{"formula": "Y3Fe4Ga4", "sg": "I-42m", "case": "neutral Ga-on-Fe antisite, 33-atom cell", "xc": "DFT-PBEsol", "density of states within about 0.4 eV of the Fermi energy [states/eV per atom]": 0.890, "spin polarization near the Fermi level [%]": -22.74, "largest single-site spin moment (m_max) [Bohr magnetons]": 1.560}
{"formula": "monoclinic BiSeI", "sg": "P21/m", "case": "two-dimensional crystal, 3-layer-thick film", "xc": "r²SCAN+D3(BJ)", "harmonic mean of the directional hole effective masses [m_0]": 1.975}
{"formula": "cubic GaAuZr", "sg": "F-43m", "xc": "DFT-HSE06", "isotropic Poisson ratio (VRH)": 0.305, "polycrystalline longitudinal sound velocity [km s⁻¹]": 4.618, "S-wave velocity of the polycrystalline material [km s⁻¹]": 2.446, "Debye characteristic temperature from elastic data [K]": 297.8}
{"formula": "IrPtGe2", "sg": "P21/m", "case": "neutral Pt vacancy, 32-atom cell", "xc": "DFT-PBEsol", "density of states within about 0.4 eV of the Fermi energy [states/eV per atom]": 0.254}
{"formula": "monoclinic Pt2CoRh6", "sg": "C2/m", "case": "(100) facet, 21.6 Å slab", "xc": "r²SCAN+rVV10", "remark": "doubtful: it includes the strain energy of another functional's geometry", "E_surf [J/m2]": 3.03}
{"formula": "trigonal Al4InBAs6", "sg": "P3m1", "case": "tin-for-indium substitution (SnIn), 1 in every 4 substituted", "xc": "DFT-HSE06", "remark": "doubtful", "calculated widest band gap in the vicinity of the Fermi level [eV]": 0.365}
{"formula": "hexagonal CaSr3Ba3", "sg": "P63/m", "case": "sodium-for-calcium substitution (NaCa), 25% Na doping", "xc": "HISS", "density of states within about 0.4 eV of the Fermi energy [states/eV per atom]": 1.204}
{"formula": "monoclinic PtTa5", "sg": "C2/m", "case": "(100) facet, 19.3 Å slab", "xc": "DFT-r2SCAN", "nearest-neighbor distance averaged over all atoms [Å]": 2.786, "distance between the top and bottom atomic planes of the slab [Å]": 17.59, "minimum atomic pair distance r_min [Å]": 2.696}
{"formula": "tetragonal Rh2TaMg", "sg": "I4/mmm", "case": "neutral magnesium vacancy (VMg), 32-atom supercell", "xc": "DFT-r2SCAN", "average outward breathing displacement of the defect's nearest neighbours [Å]": -0.035, "maximum host-atom displacement [Å]": 0.107}
{"formula": "monoclinic La6P5S", "sg": "C2/m", "case": "(010) facet, 12.6 Å slab", "xc": "r²SCAN+D4", "density of states within about 0.2 eV of the Fermi energy [states/eV per atom]": 0.276}
{"formula": "monoclinic Ga2InBaGe", "sg": "C2", "case": "(100) facet, 7.2 Å slab", "xc": "DFT-r2SCAN", "remark": "doubtful", "density of states within about 0.2 eV of the Fermi energy [states/eV per atom]": 0.295}
{"formula": "tetragonal Cu8Au7V", "sg": "I4/mmm", "case": "mid pair", "xc": "DFT-HSE06", "remark": "doubtful", "total spin magnetic moment of the cell [Bohr magnetons]": 6.368}
{"formula": "monoclinic Ca4PBr5", "sg": "C2/m", "case": "germanium-for-phosphorus substitution (GeP), 1 in every 4 substituted", "xc": "SevenNet-0 (machine-learned potential)", "substitution energy E_sub [eV]": 2.11}
{"formula": "monoclinic CuNi2", "sg": "C2/c", "case": "(001) facet, 10.1 Å slab", "xc": "EAM (force field)", "E_surf [J/m2]": 2.75}
{"formula": "hexagonal RuBa3N3", "sg": "P63/m", "case": "neutral interstitial nitrogen (N_i), 28-atom supercell", "xc": "DFT-HSE06", "density of states within about 0.4 eV of the Fermi energy [states/eV per atom]": 0.541}
{"formula": "monoclinic LiNO3", "sg": "C2/c", "case": "chlorine-for-oxygen substitution (ClO), 1 in every 18 substituted", "xc": "DFT (LDA)", "remark": "doubtful: it includes the strain energy of another functional's geometry", "substitution energy E_sub [eV]": 2.80}